Computed values

aluminum cluster (n = 6) on a bare TiN(100) substrate, unreacted on the surface
functional: r2SCAN+rVV10
remark: this method missed its lab check
energy of the heaped or upright form less the flat-lying form: 0.66 eV

a 3-atom Mo cluster on α-cristobalite SiO2(101) with 4.9 NH2 per nm², unreacted with the surface
functional: rev-vdW-DF2
remark: the same calculation in r2SCAN+rVV10 missed its lab check; may include a change of the surface itself; rests on an intact structure that is metastable against reacting with the surface; the surface is metastable, as it has a lower form
energy of the heaped or upright form less the flat-lying form: -0.35 eV

Ti_2 cluster on the clean α-Al₂O₃(0001) surface, unreacted on the surface
functional: HSE06+D3(BJ)//r2SCAN+rVV10
remark: the same calculation in r2SCAN+rVV10 missed its lab check
energy of the heaped or upright form less the flat-lying form: 2.07 eV

a 2-atom Sb cluster on a free monolayer of MoS2, with one top S in 16 missing, unreacted with the surface
functional: DFT (PBEsol)
remark: the same calculation in r2SCAN+rVV10 missed its lab check; the flat form isn't level
energy of the heaped or upright form less the flat-lying form: 0.14 eV